DFT (LDA) run on AgGaCl3Br (P1), +2% uniaxial strain along [100] (remark: doubtful: it relaxed to a cell whose proportions differ from the given one's by over 8%) finished: atomic volume = 25.7 Å³/atom
DFT (LDA) run on RuAu3 (Pm-3m), on the lattice of RuPt3 finished: DOS near E_F (about ±0.2 eV) = 1.210 states/eV per atom, average electron speed at the Fermi level = 2.781 10⁵ m/s
HSE03 run on Y2Cu2Zn (Immm), on the lattice of Y2Pt2Zn finished: calculated band-gap energy = 0.00 eV
DFT-PBEsol run on ZrNbIn (I4mm) finished: formation energy = -0.08 eV per atom
DFT-HSE06 run on SrClBr (R-3m), +1% biaxial strain in the (11-20) plane finished: calculated lowest direct bandgap = 6.138 eV
DFT-PBEsol run on TaRhPt2 (P4/mmm) finished: C13 = 223.8 GPa, C33 = 437.7 GPa, C44 = 173.6 GPa, Poisson's ratio (Voigt–Reuss–Hill average) = 0.292, aggregate compressional wave velocity V_P = 5.111 km s⁻¹, transverse sound velocity v_t of the polycrystalline aggregate = 2.769 km s⁻¹
PET-OMat-S (machine-learned potential) run on CsRbLi2Zn2S4 (C2) finished: formation energy = -1.11 eV per atom
WC run on Hg2CuTi-type Ti2CoGa finished: total magnetic moment per atom = 0.50 Bohr magnetons per atom
DFT-HSE06 run on NiGaP (F-43m) finished: DOS near E_F (about ±0.2 eV) = 0.226 states/eV per atom, average electron speed at the Fermi level = 7.041 10⁵ m/s
DFT-r2SCAN run on TiNi2Ge (P63/mmc) finished: DOS near E_F (about ±0.2 eV) = 0.686 states/eV per atom
SOGGA run on Ca6Mg2C (Fm-3m) finished: lowest optical phonon frequency at Γ (imaginary shown as negative) = 47.33 cm-1
DFT-r2SCAN run on ScRh3 (P63/mmc) finished: lattice parameter a = 5.555 Å, c lattice constant = 4.451 Å, D_calc = 9.876 g/cm3, avg. NN distance r_NN = 2.732 Å